First-principles data

Cs2PbCdCl6 [P4/mmm] by SevenNet-l3i5 (machine-learned potential) -> atomic volume 34.2 A^3/atom